Computed values

At the transition-state theory on RPBE with PBEsol's prefactor level, an isolated Bi adatom at the A step of stepped Pd(111) (square microfacet) (remark: the same calculation in r2SCAN+rVV10 missed its lab check on barriers; the slab's magnetism may be an artefact; the prefactor is assumed, and may be tenfold off) shows a step-down rate per path via exchange with a step-edge atom at 25 °C of 3.3e+08 s⁻¹, a step-down rate per path via exchange with a step-edge atom at 100 °C of 1.8e+09 s⁻¹, a step-down rate per path via exchange with a step-edge atom at 250 °C of 1.2e+10 s⁻¹ and a step-down rate per path via exchange with a step-edge atom at 400 °C of 3.5e+10 s⁻¹.
At the transition-state theory on PBEsol with r2SCAN+rVV10's prefactor level, isolated Mn(ads) at step B (triangular microfacet) of Au(111) (remark: the same calculation in r2SCAN+rVV10 missed its lab check on barriers; the adatom is metastable, as it's lower once it enters or rearranges the surface; the prefactor is assumed, and may be tenfold off; only a scale, as the barrier is under 3 kT) shows a step-down rate per path via exchange with a step-edge atom at 25 °C of 2.7e+11 s⁻¹, a step-down rate per path via exchange with a step-edge atom at 100 °C of 4.1e+11 s⁻¹, a step-down rate per path via exchange with a step-edge atom at 250 °C of 6.7e+11 s⁻¹ and a step-down rate per path via exchange with a step-edge atom at 400 °C of 8.9e+11 s⁻¹.